First-principles data

| formula | symmetry | theory | result |
|---|---|---|---|
| LuAuAl | Pnma | r2SCAN | shear modulus 51 GPa; Young's modulus 132 GPa |
| orthorhombic CuMn2Sr2P2N | Immm | r2SCAN | volume 18.6 Å³/atom |